* Ni$_{3}$Ga$_{7}$ intermetallic [Im$\bar{3}$m, #229]: DFT (r2SCAN) rms displacement along one axis at 0 K (Ni) 0.041 Å, rms displacement along one axis at 0 K (Ga) 0.046 Å
* Ti$_{4}$C$_{3}$N [R$\bar{3}$m, #166]: DFT (r2SCAN) rms displacement along one axis at 0 K (Ti) 0.036 Å, rms displacement along one axis at 0 K (C) 0.049 Å, rms displacement along one axis at 0 K (N) 0.050 Å
* Cs2CaEuBi2 [P-4m2]: r²SCAN+rVV10 rms displacement along one axis at 0 K (Cs) 0.056 Å, rms displacement along one axis at 0 K (Ca) 0.057 Å, rms displacement along one axis at 0 K (Eu) 0.042 Å, rms displacement along one axis at 0 K (Bi) 0.040 Å
* lanthanum niobium oxide La$_{3}$NbO$_{7}$ [Pnma, #62]: DFT (r2SCAN) rms displacement along one axis at 0 K (La) 0.034 Å, rms displacement along one axis at 0 K (Nb) 0.033 Å, rms displacement along one axis at 0 K (O) 0.062 Å
* ordered Hf$_{0.875}$Zr$_{0.125}$O$_{2}$ [P1, #1]: DFT (r2SCAN) rms displacement along one axis at 0 K (Hf) 0.026 Å, rms displacement along one axis at 0 K (Zr) 0.031 Å, rms displacement along one axis at 0 K (O) 0.052 Å
* B$_{2}$AsP [I$\bar{4}$2d, #122]: DFT (r2SCAN) rms displacement along one axis at 0 K (B) 0.052 Å, rms displacement along one axis at 0 K (As) 0.033 Å, rms displacement along one axis at 0 K (P) 0.040 Å
* KPaAs2 [R-3m]: r²SCAN+rVV10 rms displacement along one axis at 0 K (K) 0.062 Å, rms displacement along one axis at 0 K (Pa) 0.030 Å, rms displacement along one axis at 0 K (As) 0.043 Å
* PbSbO$_{2}$Cl [Cmcm, #63]: DFT (r2SCAN) rms displacement along one axis at 0 K (Pb) 0.037 Å, rms displacement along one axis at 0 K (Sb) 0.035 Å, rms displacement along one axis at 0 K (O) 0.060 Å, rms displacement along one axis at 0 K (Cl) 0.066 Å
* D-type Er$_{2}$Si$_{2}$O$_{7}$: DFT (r2SCAN) rms displacement along one axis at 0 K (Er) 0.030 Å, rms displacement along one axis at 0 K (Si) 0.039 Å, rms displacement along one axis at 0 K (O) 0.057 Å
* AlCdSbS [R3m, #160]: r²SCAN+rVV10 rms displacement along one axis at 0 K (Cd) 0.047 Å, rms displacement along one axis at 0 K (Al) 0.053 Å, rms displacement along one axis at 0 K (Sb) 0.040 Å, rms displacement along one axis at 0 K (S) 0.053 Å
* LiCl·H2O [Cmcm]: DFT (r2SCAN) rms displacement along one axis at 0 K (Li) 0.109 Å, rms displacement along one axis at 0 K (O) 0.073 Å, rms displacement along one axis at 0 K (H) 0.148 Å, rms displacement along one axis at 0 K (Cl) 0.064 Å
* sodium terbium selenide NaTbSe$_{2}$ [R$\bar{3}$m, #166]: r²SCAN+rVV10 rms displacement along one axis at 0 K (Na) 0.072 Å, rms displacement along one axis at 0 K (Tb) 0.036 Å, rms displacement along one axis at 0 K (Se) 0.042 Å
* CoNi7 [Fm-3m]: DFT (r2SCAN) rms displacement along one axis at 0 K (Co) 0.038 Å, rms displacement along one axis at 0 K (Ni) 0.038 Å
* Ba2CaWN4 [Fddd]: DFT (r2SCAN) rms displacement along one axis at 0 K (Ba) 0.040 Å, rms displacement along one axis at 0 K (Ca) 0.048 Å, rms displacement along one axis at 0 K (W) 0.029 Å, rms displacement along one axis at 0 K (N) 0.068 Å
* Ba$_{6}$TeS$_{4}$ [Cmcm, #63]: r²SCAN+rVV10 rms displacement along one axis at 0 K (Ba) 0.041 Å, rms displacement along one axis at 0 K (Te) 0.046 Å, rms displacement along one axis at 0 K (S) 0.057 Å
* Mn$_{2}$CrV$_{3}$P$_{6}$O$_{24}$ [P1, #1]: r²SCAN+U rms displacement along one axis at 0 K (Mn) 0.049 Å, rms displacement along one axis at 0 K (Cr) 0.037 Å, rms displacement along one axis at 0 K (V) 0.038 Å, rms displacement along one axis at 0 K (P) 0.038 Å, rms displacement along one axis at 0 K (O) 0.059 Å
* strontium cobalt oxide SrCo$_{6}$O$_{11}$ [P6$_{3}$/mmc, #194]: r²SCAN+U rms displacement along one axis at 0 K (Sr) 0.040 Å, rms displacement along one axis at 0 K (Co) 0.034 Å, rms displacement along one axis at 0 K (O) 0.050 Å
* copper zirconium telluride Cu$_{4}$ZrTe$_{4}$ [I$\bar{4}$2m, #121]: r²SCAN+rVV10 rms displacement along one axis at 0 K (Cu) 0.051 Å, rms displacement along one axis at 0 K (Zr) 0.036 Å, rms displacement along one axis at 0 K (Te) 0.038 Å
* Sc3VO6 [R-3]: r²SCAN+U rms displacement along one axis at 0 K (Sc) 0.040 Å, rms displacement along one axis at 0 K (V) 0.037 Å, rms displacement along one axis at 0 K (O) 0.055 Å
* calcium tin iridium oxide CaSnIrO$_{6}$ [P$\bar{3}$1c, #163]: DFT (r2SCAN) rms displacement along one axis at 0 K (Ca) 0.049 Å, rms displacement along one axis at 0 K (Sn) 0.033 Å, rms displacement along one axis at 0 K (Ir) 0.028 Å, rms displacement along one axis at 0 K (O) 0.056 Å
* Ba2ZnBiP [P21/m]: r²SCAN+rVV10 rms displacement along one axis at 0 K (Ba) 0.043 Å, rms displacement along one axis at 0 K (Zn) 0.050 Å, rms displacement along one axis at 0 K (Bi) 0.038 Å, rms displacement along one axis at 0 K (P) 0.055 Å
* Sr4Mn3O10 [Cmce]: r²SCAN+U rms displacement along one axis at 0 K (Sr) 0.041 Å, rms displacement along one axis at 0 K (Mn) 0.035 Å, rms displacement along one axis at 0 K (O) 0.059 Å
* gallium telluride Ga$_{2}$Te$_{5}$ [Cmc2$_{1}$, #36]: r²SCAN+rVV10 rms displacement along one axis at 0 K (Ga) 0.048 Å, rms displacement along one axis at 0 K (Te) 0.043 Å
* holmium chromium oxide HoCrO$_{3}$ [Pnma, #62]: r²SCAN+U rms displacement along one axis at 0 K (Ho) 0.030 Å, rms displacement along one axis at 0 K (Cr) 0.034 Å, rms displacement along one axis at 0 K (O) 0.052 Å